According to HSE06+D3(BJ), a Se vacancy near the amorphous Al₂O₃/monolayer WSe₂ interface (1.5 Å deep in single-layer WSe₂ (interface 2), W-coordinated site, CN = 3) (remark: one site in one model; this method missed its lab check; includes rebonding) has a vertical level above valence band of monolayer WSe2 (charge 0 to -1) of 1.45 eV, a relaxation energy after the vertical transition (charge 0 to -1) of 0.26 eV, a vertical level above valence band of monolayer WSe2 (charge -1 to 0) of 0.91 eV, a relaxation energy after the vertical transition (charge -1 to 0) of 0.27 eV and a mass-weighted displacement ΔQ between the charge states (0/-1) of 5.1 amu^½ Å.